DD-r²SCANH gives ordered In₀.₂₅Ga₀.₂₅Al₀.₅N [P3m1, trigonal] a calculated largest energy gap near the Fermi level of 2.705 eV and a calculated HOMO-LUMO energy gap ΔEHL of 2.705 eV.

DFT-PBEsol predicts that the (100) surface of LuCoH3 [Cmcm] (7.1 Å film) has a surface energy of 1.73 J m-2.

SevenNet-0 (machine-learned potential) gives Zr₃ZnO [Cmcm, orthorhombic] a VRH shear modulus G of 48.62 GPa, an isotropic Young's modulus in the Voigt–Reuss–Hill (VRH) scheme of 135.0 GPa, a νH of 0.388, an aggregate compressional wave velocity VP of 6.107 km/s, a vt (polycrystal) of 2.615 km/s and a Debye temperature from elastic wave velocities of 345.0 K.

PET-OMat-S (machine-learned potential) predicts that the (110) surface of La2NiSn4 [Amm2] (6.4 Å film) has a surface energy of 0.71 J m-2.

DFT-r2SCAN predicts that PdNi₃(11-20) surface [R-3m, rhombohedral] (3.9 Å film) has a calculated electronic band gap of 0.00 eV.

PBEsol+SOC gives CrMoPt₆ [P-6m2, hexagonal] an electronic DOS in a window of about ±0.4 eV centered on the Fermi energy of 1.084 states/eV per atom, a maximum site-projected spin moment of 2.810 Bohr magnetons and a maximum absolute local orbital moment of 0.134 Bohr magnetons.

MACE-MPA-0 (machine-learned potential) gives a Ga_Ge center in TiIrGe [P-62c, hexagonal] (1 in 12) a substitution energy E_sub of -0.20 eV.

DFT-PBEsol predicts that Ta₂Mo₂C₃(010) surface [C2/m, monoclinic] (4.6 Å film) has a surface energy of 3.41 J m-2.

DFT-HSE06 gives LaPdZnGe₂(100) surface [I-4m2, tetragonal] (6.3 Å film) a calculated electronic band gap of 0.00 eV.

DFT-PBEsol predicts that MgZr₃ [R-3m, rhombohedral] has a Debye temperature from elastic wave velocities of 273.2 K.

DFT-r2SCAN predicts that NiWO₄(110) surface [P2/c, monoclinic] (10.6 Å film) (remark: not the ground state) has a CBM depth below vacuum of 6.17 eV.

DFT-HSE06 predicts that FePdNi₃(001) surface [P-1, triclinic] (10.7 Å film) has an electronic DOS in a window of about ±0.2 eV centered on the Fermi energy of 0.230 states/eV per atom, a spin polarization near the Fermi level of -11.23 % and a maximum site-projected spin moment of 3.520 Bohr magnetons.

DFT-PBEsol gives CdGaBiTe [Cm, monoclinic] a Debye temperature from elastic wave velocities of 171.2 K.

MS1 gives Ti₂TaSi₂ [P4/mbm, tetragonal] (remark: doubtful: it includes the strain energy of another functional's geometry) a formation energy from the elements of -0.67 eV/atom.

DFT-HSE06 gives TiNb₂C₂(110) surface [C2/c, monoclinic] (13.3 Å film) a calculated electronic band gap of 0.00 eV.

DFT-r2SCAN gives a neutral Krᵢ center in Au₃Ag₁₂In [P4/mmm, tetragonal] (32-atom cell, from the pure elements) a defect formation enthalpy ΔHf of 7.22 eV.

r²SCAN50 gives Cd substituting for Na (site 2 of 2) in Na2LiScCl6 [R3] (1 in 6) a calculated largest energy gap near the Fermi level of 4.170 eV, a calculated HOMO-LUMO energy gap ΔEHL of 3.599 eV, a total spin moment per cell of 1 Bohr magnetons and a maximum site-projected spin moment of 0.413 Bohr magnetons.

r²SCAN+rVV10 predicts that a 2D form of Sn₂NiF₆ [P-3, trigonal] (1 layer) has a cleavage energy Ecl of 0.33 J m-2.

DFT-r2SCAN gives BaMo₂O₆ [P-31m, trigonal] (remark: doubtful: the average over energy may be far from the value at the Fermi level itself, and can even change the other way) an electronic DOS in a window of about ±0.4 eV centered on the Fermi energy of 0.339 states/eV per atom.

DFT-r2SCAN predicts that a neutral Nb vacancy (next to 4 S and 2 Se) in NbMoS2Se2 [Imm2] (24-atom cell) has an electronic DOS in a window of about ±0.4 eV centered on the Fermi energy of 0.270 states/eV per atom.

DFT-r2SCAN gives BaAuIn₃(100) surface [I4mm, tetragonal] (9.5 Å film) a work function of 3.47 eV.

DFT (LDA) predicts that Ti₄SnC₂Se(11-20) surface [P-6m2, hexagonal] (4.8 Å film) has a calculated electronic band gap of 0.00 eV.

DFT-PBEsol gives a Zr_Hg center in wurtz-stannite Cu₂HgSiS₄ (1 in 4) a substitution energy E_sub of -1.41 eV.

DFT-HSE06 gives a Zr_Hf center in HfV₂MoO₁₀ [Pmn2₁, orthorhombic] (1 in 4) an a-axis lattice constant of 5.587 angstrom, a b lattice parameter of 11.93 angstrom, a lattice parameter c of 7.030 angstrom, a mean dopant–neighbour distance over the 6 closest atoms of 2.072 angstrom and a per-atom volume change ΔV/V0 of 0.169 %.